Simulation summary

At the rev-vdW-DF2 level, Al(C₂H₅)₂(CH₃) adsorbate on Al₃Ti(110), Al-terminated (remark: this method missed its lab check on binding energies; some starts fell apart, so it may be short-lived) shows a harmonic free energy of adsorption at 10 Pa (200 °C) of 0.38 eV, a harmonic free energy of adsorption at 10 Pa (300 °C) of 0.68 eV and a harmonic free energy of adsorption at 10 Pa (400 °C) of 0.98 eV.